Calculated properties

missing O atom with 2 F atoms added, near the boundary of amorphous HfO₂ on amorphous InGa₃Zn₂O₈, 0.1 Å into the a-HfO₂ from interface 2 / r2SCAN (remark: one site in one model; the defect moves or rebonds away from this site; a lower structure may be missing; not checked against measurements) / binding energy of 2 F relative to free atoms (positive = bound), with the Fermi level at midgap of amorphous InGa₃Zn₂O₈: 6.90 eV / passivation energy gain relative to 2 free F atoms (positive = bound), for the Fermi level at EC in a-InGa₃Zn₂O₈: 8.61 eV